Simulation summary

LAK on r2SCAN geometries gives B-doped Ge (Fd-3m, 8.1×10²⁰ cm⁻³, 1.85 at.% substitutional B) (non-SOC calculation, ordered array of neutral impurities, host at its undoped r2SCAN lattice constants, conduction band edge defined at L) (remark: not checked against measurements) a change in VBM energy due to doping, with the host atom cores as reference of 0.064 eV, an unfolded weight at the valence band edge Ev of 99 %, a fraction of the valence band edge state on boron of 1.4 %, a ΔE_CBM (doped minus undoped, host cores aligned) of 0.026 eV, a CBM spectral weight of 99 % and a boron character of the conduction band edge of 1.6 %. r2SCAN with a full core hole gives an O atom (of a hydroxyl; neighbours In at 2.18 Å (which has 5 O), In at 2.25 Å (5 O), In at 2.29 Å (6 O); H at 1.007 Å; 1.01 Å from the defect) at interstitial H (charge +1; as a hydroxyl; nearest metals In at 2.5 Å, In at 2.7 Å, In at 2.7 Å, Ga at 2.8 Å and Ga at 2.9 Å) in a-InGaO (In:Ga = 3:1) (remark: such values missed their lab check; a learned potential made the glass; includes a lasting rearrangement of the glass) a ΔE_onset (O K-edge XAS, relative to the same atom without the defect) of 1.86 eV and a shift in the center of gravity of the O K-edge absorption relative to the same atom without the defect of 1.50 eV. r2SCAN+rVV10 predicts that a freestanding (101)-oriented tetragonal ZrO2 (P42/nmc) thin film with a thickness of 5 cation layers (3.6 x 3.6 x 5.2 Å reference cell for hkl, uncovered surfaces) (remark: not checked against measurements) has an avg. bond length of surface O (CN = 3) of 2.24 Å, a ⟨q_Bader⟩ of surface O_3c of -1.34 e, an avg. bond length of surface O (CN = 4) of 2.21 Å and a ⟨q_Bader⟩ of surface O_4c of -1.34 e. r2SCAN+rVV10 predicts that the reaction Cl(g) → Cl(surface) on initially bare W(110), after adsorbing 1.2 Cl per nm² (0.85 nm² cell) (remark: this method missed its lab check) has an integral reaction energy at this coverage, averaged from zero coverage of -4.40 eV. r2SCAN+rVV10 predicts that antipolar orthorhombic (Pbca) HfO2 co-doped with 6.25 cat.% La and 6.25 cat.% Nb (no applied stress, one SQS realization with cell contents Hf28La2Nb2O64) (remark: not checked against measurements) has a min(apc, bpc, cpc) of 5.031 Å, an intermediate axis length of the pseudocubic unit cell of 5.084 Å and a pseudocubic long-axis length of 5.239 Å. DFT-r2SCAN predicts that O-vacancy defect in an a-In-Zn-O film composition of In:Zn = 5:1 (atomic) (174-atom cell, configuration 5, Fermi energy at the conduction band edge, ½O2 reference) (remark: a learned potential made the glass; not checked against measurements; corrected for the glass's own relaxation) has an E_f + Em (lowest formation energy, long-range migration barrier), q = +2 of 2.08 eV. DFT-r2SCAN gives the 12 O atoms (those within 4 Å of the defect) at an O vacancy (charge +2; the missing O was bonded to 1 In, 1 Ga and 1 Zn; nearest metals Ga at 2.2 Å, In at 2.3 Å, Zn at 2.3 Å, Zn at 2.7 Å and Zn at 3.2 Å) in amorphous InGaZnO4 cooled from the melt at 3 K/ps (remark: not checked against measurements; a learned potential made the glass; without the cell's charged background, about 0.2 eV higher per unit of positive charge) a mean O 1s ΔBE (initial state, same atoms, defective minus defect-free) of 0.15 eV. HSE06 + transition-state theory with a kT/h prefactor gives near-interface trivalent silicon (two N back bonds, one O back bond), Si2N2O on Si(001) (3.4 Å into the amorphous Si2N2O from interface 2, total charge 0, reaction: Si-F + H2O → Si-OH + HF) (remark: one path at one site in one model; the end differs between HSE06 and r2SCAN; not checked against measurements) a log10(k_rev/s⁻¹) with zero-point energy correction at 125 °C of -3.3 and a log10(k_rev/s⁻¹) with zero-point energy correction at 400 °C of 3.5. optB88-vdW on rev-vdW-DF2 geometries predicts that an ordered monolayer of the carboxylic acid C13H26O2 (R-COOH → RCOO* + ½ H2, R = dodecyl) on pristine Au(111) (remark: not checked against measurements; without the herringbone reconstruction; a small difference, which magnifies errors) has an incremental reaction energy per added molecule (3.92 → 4.58 nm⁻², negative if exothermic) of -1.5 eV and an incremental reaction energy per added molecule (4.58 → 5.49 nm⁻², negative if exothermic) of -1.6 eV. rev-vdW-DF2 predicts that Nb on W's site beside N on Se's site in free-standing monolayer 2H-WSe2 (remark: a lower bound, as the guest's own compounds aren't counted; not checked against measurements) has an E_f(X⁰) under W-rich conditions (μ_Nb from bulk bcc Nb, μ_N from gas-phase N2) of -0.76 eV and an E_f(X⁰) under Se-rich conditions (μ_Nb from bulk bcc Nb, μ_N from gas-phase N2) of -1.50 eV. r2SCAN-D4//ωB97X-D3(BJ) gives the gas-phase ion-pair formation e⁻ + TaF5(PMe3) → TaF4(PMe3)⁺ + F⁻ + e⁻ (remark: not checked against measurements) a thermochemical threshold at 0 K of 8.91 eV. harmonic transition-state theory on optB88-vdW//rev-vdW-DF2 gives the reaction Ru(C2H5)Cp(CO)2* → Ru(C2H4)Cp(CO)2* + H* on Ru(10-11) (remark: the same calculation in rev-vdW-DF2 missed its lab check on barriers; a ligand is bound by another atom than usual) a log10 kb (s⁻¹ per site, unit coverages) at 300 °C of -9.1.